DFT results

When the 12 non-hydroxyl O atoms (those within 4 Å of the defect) at interstitial H (charge -1; as a hydroxyl; nearest metals Ga at 2.4 Å, Zn at 2.5 Å, Zn at 2.9 Å, Zn at 2.9 Å and Ga at 3.1 Å) in a-InGaZnO4 obtained at a quenching rate of 3 K ps⁻¹ is calculated with DFT (r2SCAN) (remark: not checked against measurements; a learned potential made the glass; metals trap two of the electrons, and in HSE06 such forms are almost never as stable as charge +1; without the cell's charged background, about 0.2 eV higher per unit of positive charge), the average initial-state O 1s core-level binding energy shift relative to the same atoms in the defect-free structure is -0.01 eV.
When the 12 O atoms (those within 4 Å of the defect) at interstitial H (charge -1; as H on metal; nearest metals Zn at 1.6 Å, In at 2.1 Å, Ga at 2.7 Å, In at 2.8 Å and In at 3.3 Å) in amorphous multicomponent oxide with In, Ga and Zn cations in a mole ratio of 2:2:1 is calculated with DFT (r2SCAN) (remark: not checked against measurements; a learned potential made the glass; usually not the lowest form at this charge; includes a lasting rearrangement of the glass; without the cell's charged background, about 0.2 eV higher per unit of positive charge), the average initial-state O 1s core-level binding energy shift relative to the same atoms in the defect-free structure is -0.09 eV.
We ran DFT (r2SCAN) on the 10 non-hydroxyl O atoms (those within 4 Å of the defect) at interstitial H (charge -1; as a hydroxyl; nearest metals Zn at 2.4 Å, Zn at 2.5 Å, Zn at 2.5 Å, Zn at 2.6 Å and Zn at 2.7 Å) in amorphous In-Zn oxide (In:Zn = 1:5) (remark: not checked against measurements; a learned potential made the glass; metals trap two of the electrons, and in HSE06 such forms are almost never as stable as charge +1; includes a lasting rearrangement of the glass; without the cell's charged background, about 0.2 eV higher per unit of positive charge) and found that its average initial-state O 1s core-level binding energy shift relative to the same atoms in the defect-free structure is 0.04 eV.
We ran PBEsol on HSE06 geometries on the model's 3 O atoms bonded to two Hf in the amorphous HfO2 in a stack of HfO2 on InP(001) (In-term.) (remark: atoms' shifts narrowly missed their lab check; one small model of the interface) and found that its ⟨ΔEB⟩ of O 1s (initial state, zero at the mean line inside the amorphous HfO2) is -0.50 eV, its lowest initial-state contribution to the oxygen 1s chemical shift from the mean peak position inside the amorphous HfO2 is -0.76 eV and its upper end of the range of initial-state O 1s binding-energy shifts from the average line inside the a-HfO2 is -0.14 eV.